First-principles data

With MS1, we obtain for ordered V₂Al₀.₅Ga₀.₅ [Cmmm, #65] (remark: doubtful: it includes the strain energy of another functional's geometry) a ΔH_mix relative to V₂Ga (I4/mmm) and V₂Al (I4/mmm) of 5.402 meV atom⁻¹.